Calculated properties

r2SCAN on HSE06 geometries run on α-quartz SiO2 in #154, point defect Re_Si, charge +2, spin 1/2, about C2 symmetry, nucleus: Re with 4 O at 1.77 Å, part of the defect and with the most spin finished: net spin within the atom's Voronoi cell = 0.637 electrons
r2SCAN on HSE06 geometries run on Si, S_Si–N_i, charge 0, spin 1/2, about Cs symmetry, nucleus: Si with 1 N at 1.77 Å and 3 Si at 2.24 to 2.34 Å, 4.38 Å from the atom with the most spin (remark: the cell is far too small for this state) finished: net spin within the atom's Voronoi cell = 0.014 electrons
PBEsol on HSE06 geometries run on rutile (TiO2), point defect Tc_Ti, charge +2, spin 1/2, about C2 symmetry, nucleus: Ti with 6 O at 1.93 to 2.07 Å, 3.63 Å from the atom with the most spin, mean of 4 alike finished: net spin within the atom's Voronoi cell = 0.012 electrons
HSE06 run on 4H-SiC in #186, B_Si–S_C, 4H polytype, charge 0, spin 1/2, on the hexagonal site of C and the hexagonal site of Si, about Cs symmetry, nucleus: C with 4 Si at 1.84 to 1.89 Å, 1.84 Å from the atom with the most spin (remark: the cell is far too small for this state; sensitive to the k-mesh) finished: net spin within the atom's Voronoi cell = 0.017 electrons, l = 0 projected spin population in the atom's PAW sphere = 0.005 electrons, p contribution to the site's PAW-sphere spin magnetisation = -0.005 electrons
PBEsol on HSE06 geometries run on zinc-blende GaP in F-43m, vacancy of Ga next to interstitial H, charge 0, spin 1, about C3v symmetry, nucleus: Ga with 4 P at 2.34 to 2.37 Å, 2.34 Å from the atom with the most spin, mean of 3 alike finished: net spin within the atom's Voronoi cell = 0.007 electrons
r2SCAN on HSE06 geometries run on α-Al2O3, N_O–Cu_i, charge +3, spin 3/2, about C1 symmetry, nucleus: O with 4 Al at 1.89 to 2.17 Å and 1 Cu at 1.93 Å, 2.75 Å from the atom with the most spin finished: net spin within the atom's Voronoi cell = 0.161 electrons
HSE06 run on GaAs, C_As–Vac_As, charge -1, spin 1/2, about C1 symmetry, nucleus: Ga with 4 As at 2.45 to 2.46 Å, 4.14 Å from the atom with the most spin (remark: this charge is never the stable one) finished: net spin within the atom's Voronoi cell = 0.027 electrons, l = 0 projected spin population in the atom's PAW sphere = 0.009 electrons, p contribution to the site's PAW-sphere spin magnetisation = 0.012 electrons, atomic d spin population ρd (PAW sphere) = 0.003 electrons
r2SCAN on HSE06 geometries run on zinc-blende SiGe, Sn_Ge–Vac_Si, an ordered alloy, charge -1, spin 1/2, about Cs symmetry, nucleus: Si with 4 Ge at 2.39 to 2.40 Å, 7.14 Å from the atom with the most spin, mean of 2 alike (remark: sensitive to the k-mesh) finished: net spin within the atom's Voronoi cell = 0.013 electrons